- amorphous SiO2 with 4.1 OH groups/nm², O atom (in a molecule with no bond to the surface; bonded to H and S; donating an H bond to O) of intact adsorbed MeSO3H, areal coverage of 0.69 per square nanometer: r²SCAN on r²SCAN+rVV10 geometries (remark: one small patch, and a learned potential made the glass; the surface is metastable, as it has a lower form) Bader atomic charge q(O) in the electronic ground state -1.33 e, net Bader charge of the core-ionized oxygen atom, core-hole charge included -0.79 e, Bader electrons gained by the adsorbate upon core-hole creation (overestimates the charge transfer) 0.11